{"formula": "monoclinic HfO2", "sg": "P21/c", "case": "vacancy of O next to a vacancy of O, on the O site with 4 Hf neighbours at a mean 2.20 Å and the O site with 3 Hf neighbours at a mean 2.08 Å, net spin 0 μB at charge +2 and 1 μB at charge +1, in a metastable form at charge +2", "xc": "DD-r²SCAN", "remark": "the pair isn't bound at some charges", "E(+2/+1) - E_VBM [eV]": 4.05, "E_CBM - E(+2/+1) [eV]": 2.53}
{"formula": "atomic titanium adsorbed on suspended monolayer 2H-MoS₂ subjected to 2% equibiaxial tension", "xc": "rev-vdW-DF2", "remark": "such values missed their lab check", "E(+2/+1) - E_VBM [eV]": -0.14, "E_CBM - E(+2/+1) [eV]": 1.45, "defect level ε(+2/+1) with respect to the vacuum level [eV]": -6.20, "E(+1/0) - E_VBM [eV]": -0.06, "E_CBM - E(+1/0) [eV]": 1.37, "defect level ε(+1/0) with respect to the vacuum level [eV]": -6.12}